First-principles data

compound	space group	system	theory	remark	result	observed
Pr3GaC	Pm-3m	-	PBE+D4+U	-	DOS within ~0.2 eV of EF 0.614 states/eV per atom; spin polarization near the Fermi level 3.52 %; maximum local spin moment 1.946 Bohr magnetons	-
β-Zr2N2S	-	-	GGA-PBEsol	-	computed min. direct gap 1.577 eV	-
NbSn2STe4Se	-	atomically thin sheet	GGA-PBE	-	enthalpy of formation -0.28 eV atom⁻¹	-
δ-AuSn	-	+2% uniaxial strain along [1-100]	GGA-PBE	-	lattice parameter along the a axis 4.463 Å; unit-cell edge length c 5.650 Å; volumetric mass density 10.96 g/cc; mean nearest-neighbour distance 2.871 Å; d_min(Sn–first shell) 2.917 Å; distance from Sn to its farthest first-shell neighbor 2.922 Å	unstrained AuSn (NiAs (B8) type, P63/mmc): a = 4.323, c = 5.523 Å (powder, X-ray diffraction); unstrained AuSn (P63/mmc): density 11.833 g/cm³ (287.8 K, specific gravity of alloy at this composition)
Ga2AlNP2	Imm2	-	GGA-PBE	-	cell volume per atom 17.2 Å^3/atom	-
Ba2F2ClI	P4mm	-1% uniaxial strain along [110]	GGA-PBEsol	-	total (electronic + ionic) dielectric constant 8.9	-
MgHgI4	P-4m2	-	RPBE+D3	-	computed min. direct gap 1.877 eV	-
MgCo2O4 (magnesium cobaltite)	Pmmn	-1.2% biaxial strain in the (100) plane	r²SCAN	-	computed bandgap energy 1.44 eV	-
Cu2InGaO4	P-3m1	-1.2% biaxial strain in the (0001) plane	MACE-MPA-0 (machine-learned potential)	-	cell volume per atom 12.7 Å^3/atom	-
MnPS3 (manganese phosphorus trisulfide)	C2/m	+2% biaxial strain in the (001) plane, other dimensions held	rev-vdW-DF2	-	mean nearest-neighbour distance 2.163 Å; d_min(P–first shell) 2.053 Å; distance from P to its farthest first-shell neighbor 2.203 Å	-
BaSrNb2O6	P4/mmm	-1.5% biaxial strain in the (001) plane	MACE-MPA-0 (machine-learned potential)	-	cell volume per atom 13.6 Å^3/atom	-
In4AlP5	Imm2	-	GGA-PBE	-	lattice parameter along the a axis 4.143 Å; b-axis length 20.73 Å; unit-cell edge length c 5.856 Å; volumetric mass density 4.235 g/cc; mean nearest-neighbour distance 2.497 Å; d_min(In–first shell) 2.559 Å	-
klockmannite copper(II) selenide	P6_3/mmc	-	PBE+D3(BJ)	-	lattice parameter along the a axis 3.984 Å; unit-cell edge length c 17.23 Å; volumetric mass density 5.994 g/cc; mean nearest-neighbour distance 2.360 Å; shortest Cu–X distance (X any atom) 2.300 Å	a = 3.94, c = 17.25 Å (klockmannite, approximately B18 type, subcell; superstructure a'=12a), density 5.99 g/cm³ (klockmannite, natural mineral)
InS	-	sheet, +1.5% uniaxial strain in its plane, at right angles to a shortest lattice vector, other dimensions held	GGA-PBE	doubtful	directional harmonic mean hole mass ⟨1/mh*⟩⁻¹ 3.225 m0	-
Ge3Sn	P-3m1	+0.8% biaxial strain in the (0001) plane	GGA-PBEsol	-	relative change in the (0001) interplanar spacing -0.309 %	-
ZrSiC2	P-6m2	-	LDA	-	single-crystal elastic constant C33 216.5 GPa; single-crystal elastic constant C44 76.19 GPa	-
In4Ga3As7	R3m	R3m order with 29% unlike pairs	PET-OMAD-S+D3(BJ) (machine-learned potential)	-	bulk modulus 62 GPa	-
ZnSnO3	R3m	-	r2SCAN+D3(BJ)	-	cell volume per atom 11.7 Å^3/atom	-
ilmenite cadmium metastannate	-	-	HSE06@PBE	-	computed bandgap energy 2.72 eV	band gap 3.07 eV (ilmenite)
BaSrHfZrO6	F-43m	-	r²SCAN	-	cell volume per atom 14.4 Å^3/atom	-
Ta3TiP4	Pm-3m	-	PET-OMat-S (machine-learned potential)	-	cell volume per atom 16.0 Å^3/atom	-
C (carbon)	Fd-3m	-	r2SCAN+D3(BJ)	-	computed bandgap energy 4.37 eV	band gap 5.4 eV (diamond, 0 K)
SnPbGe2	P-4m2	-1.5% biaxial strain in the (110) plane	PW91	-	E_strain 2.745 meV atom⁻¹; mean in-plane stress σ∥ (positive = tensile) -0.952 GPa	-
In2GaP3	Imm2	-2.4% uniaxial strain along [001], other dimensions held	HSE06@PBE	-	computed bandgap energy 1.71 eV	-